Simulation summary

[r²SCAN] In2ZnGeO6 in No. 146: mh* (harmonic average over directions) = 1.919 mₑ
[MACE-MPA-0+D3(BJ) (machine-learned potential)] AlGa3Zn2O8 in No. 166, +5.4% shear strain between [1-100] and [0001]: strain energy = 6.691 meV per atom, shearing stress = 3.870 GPa
[r²SCAN] EuHCl in No. 129, -1% uniaxial strain along [110]: maximum atom-resolved spin moment = 6.801 μB, strain energy = 0.447 meV per atom, uniaxial stress (+ tensile, − compressive) = -0.776 GPa
[GFN1-xTB (tight binding)] Ge9Sn in No. 82: Debye temperature from elastic constants = 286.7 K